* Ca2Ni3Sn2 (Pmma): r2SCAN Re(ε) at 633 nm -3.2, ε$_{2}$ at 633 nm 14
* TaCuAu$_{2}$ (P4mm): r2SCAN Re(ε) at 633 nm -8.2, ε$_{2}$ at 633 nm 17
* Au$_{6}$ZnSn$_{2}$ (Cmmm): r2SCAN Re(ε) at 633 nm -21, ε$_{2}$ at 633 nm 18
* La3Ni7B2 (R-3m): r2SCAN Re(ε) at 633 nm 1.9, ε$_{2}$ at 633 nm 22
* YRhGe (P$\bar{6}$2m): r2SCAN Re(ε) at 633 nm 5.0, ε$_{2}$ at 633 nm 11
* La$_{3}$Pt$_{8}$Al (R3m): r2SCAN Re(ε) at 633 nm 5.6, ε$_{2}$ at 633 nm 21
* Fe$_{2}$Co$_{5}$Ni (I4/mmm): r2SCAN Re(ε) at 633 nm -8.7, ε$_{2}$ at 633 nm 23
* InZr$_{4}$S$_{8}$ (R$\bar{3}$m): r²SCAN+rVV10 Re(ε) at 633 nm 8.2, ε$_{2}$ at 633 nm 3.3